First-principles data

formula & symmetry & system & functional & remark & formation energy relative to that of interstitial C next to a vacancy of Al, vacancy on the 1a Al site [eV] \\
\hline
Al3 Cu2 & P-3m1, No. 164 & C at a vacancy of Cu near Cu on Al's site, replacing one 1a Al atom & r2SCAN & not checked against measurements; may depend on the cell's size & -1.76 \\